r2SCAN meta-GGA predicts that BiI2Br (P1) (remark: doubtful: it includes the strain energy of another functional's geometry) has a mixing enthalpy with respect to R-3 BiBr3 and R-3 BiI3 of 4.099 meV atom⁻¹.